Computed values

HSE06+D3(BJ) predicts that Pt5SSe4Te5 (space group P3m1) (+1% biaxial strain in the (0001) plane) has a calculated bandgap energy of 0.0 eV. HSE06 hybrid DFT predicts that the scandium gallium aluminum nitride Sc₃GaAl₃N₇ (space group R3m) (+1% uniaxial strain along [1-100]) has a calculated bandgap energy of 2.2 eV. HSE06 hybrid DFT gives Hg3Zn5S6Te2 (space group P3m1) a calculated bandgap energy of 0.6 eV. r2SCAN meta-GGA predicts that Ni3PtAg5 (space group Imm2) (no spin) has a calculated bandgap energy of 0.0 eV.